Simulation summary

Bi6RhNi (C2/m) by r2SCAN+rVV10 -> PDOS(E_F) of nickel 3d orbitals per eV per atom of Ni 0.59, PDOS(E_F) of rhodium 4d orbitals per eV per atom of Rh 0.48, PDOS(E_F) of bismuth 6s orbitals per eV per atom of Bi 0.059, PDOS(E_F) of bismuth 6p orbitals per eV per atom of Bi 0.29